DFT results

- a-In-Ga-Zn-O (In:Ga:Zn = 1:2:1) containing an F_i defect, fluoride site at q = -1, bond lengths F–Zn 2.04 Å and F–Ga 2.05 Å, E_F at the CBM, referenced to ½F2: HISS (remark: a learned potential made the glass; not checked against measurements; one site in one model) E_form, charge state -1 -3.81 eV
- NH2 on CH2CHCHCH2-precovered Ru(0001) (2.0 CH2CHCHCH2/nm²), supercell area of 1.02 nm²: rev-vdW-DF2 (remark: this method missed its lab check on clean surfaces) E_f (vs. NH3(g), H2(g)) -0.60 eV, adsorption energy difference from the bare surface (positive if weaker) 0.15 eV
- interstitial H in amorphous In-Zn oxide (In:Zn = 1:2), mean over 6 sites with 1 In + 2 Zn around the site, Fermi level at the conduction band minimum, against ½H2: HSE06 (remark: a learned potential made the glass; not checked against measurements; some of its traps are shallow in r2SCAN, and may ionise in a larger cell) formation energy E_form at net charge -1, using only hydride-type structures at net charge -1 1.30 eV
- O-site H (H_O) in a low-density amorphous InGaZnO4 model (5.24 g/cm³), site average, E_F at the conduction-band edge, referenced to ½O2 and ½H2: HSE06 (remark: a learned potential made the glass; not checked against measurements) E_form, charge state +1 3.29 eV
- BCl on Mo(321): rev-vdW-DF2 (remark: this method missed its lab check; some starts fell apart, so it may be short-lived) formation energy E_f with respect to gaseous BH3, HCl and H2 -3.00 eV
- CH2NCH(ads) on nitrogen-terminated ε-TaN(10-11): optB88-vdW//rev-vdW-DF2 (remark: the same calculation in rev-vdW-DF2 missed its lab check) formation energy E_f with respect to gaseous CH4, NH3 and H2 0.48 eV
- CH2 on Rh(111): rev-vdW-DF2 (remark: this method missed its lab check) E_f (vs. CH4(g), H2(g)) 0.66 eV
- H_i in a-In-Ga-O (In:Ga = 2:1), mean over 7 sites with 2 In around the hydroxyl's O, Fermi level at the conduction band minimum, against ½H2: HSE06 (remark: a learned potential made the glass; not checked against measurements) E_form, charge state +1 -1.08 eV